PtCuMo in I4mm; DFT (r2SCAN); bulk resistivity at room temperature 16 μΩ cm
Ti3ZnAl3Si2 in P-62m; DFT (PBEsol) (remark: doubtful); bulk resistivity at room temperature 131 μΩ cm
Pt2ZnSi2 in C2/m; DFT (r2SCAN); bulk resistivity at room temperature 22 μΩ cm
TaZrCN in Pmm2, on the lattice of HfZrCN; DFT (PBEsol); bulk resistivity at room temperature 27 μΩ cm
AgNb2 in P4/nmm; DFT (PBEsol); bulk resistivity at room temperature 30 μΩ cm
Ga3Rh2IrSc3 in P-62m; DFT (r2SCAN); bulk resistivity at room temperature 37 μΩ cm
Ag2PtHf in I4/mmm, lattice fixed to that of HfPtPd2; DFT (PBEsol); bulk resistivity at room temperature 17 μΩ cm
TiTaB4 in Pmmm, (1+1) SL; DFT (PBEsol); bulk resistivity at room temperature 5 μΩ cm